Computed values

DD-PBE0 on HSE06 geometries predicts that Al on Si's site next to interstitial Fe in diamond cubic Si (space group Fd-3m) (charge +1, spin 2, about Cs symmetry, nucleus: Si with 4 Si at 2.34 to 2.41 Å and 1 Fe at 2.47 Å, 2.47 Å from the atom with the most spin, mean of 2 alike) has a spin-up minus spin-down electron count in the atom's Voronoi cell of 0.057 electrons.